First-principles data

formula	theory	transition-state Al–Cl bond length for the bond being broken [Å]	abs(ν_imag) at the TS, rigid slab [1/cm]	net charge on the adsorbate at the saddle point (Bader partitioning) [e]	ΔZPE‡ (forward) [eV]
Al(C2H5)2Cl* → Al(C2H5)2* + Cl* step on a θ-CuAl2(101) slab with mixed Al/Cu termination	rev-vdW-DF2	3.22	54	-0.30	-0.01
reaction Al(CH3CH(CH2)CH3)Cl2* → Al(CH3CH(CH2)CH3)Cl* + Cl* on Al-terminated D023-ZrAl3(110)	rev-vdW-DF2	3.15	67	-1.31	-0.01